Q: What does r2SCAN-D4/SMD//B3LYP-D4 with no outer waters give for the reaction [Cu(C6H4O2)(H2O)2] + C6H4O2²⁻ ⇌ [Cu(C6H4O2)2]²⁻ + 2 H2O in aqueous solution (ligand, in any protonation state: catecholate) (remark: the same calculation in ωB97M-V/SMD missed its lab check; the method's mean absolute error on like measurements is 8.8 log units; a ligand is largely a radical, so the oxidation state is only formal)?
A: The log10 of the binding constant at 25 °C is 28.2.

Q: What does ωB97M-V/SMD//B3LYP-D4 with no outer waters give for the aqueous equilibrium [Sn(H2O)6]⁴⁺ + F⁻ ⇌ [SnF(H2O)5]³⁺ + H2O (remark: this method missed its lab check; the method's mean absolute error on like measurements is 8.1 log units)?
A: The log10 of the binding constant at 25 °C is 32.4 and the standard Gibbs energy of reaction at 25 °C is -185.0 kJ/mol.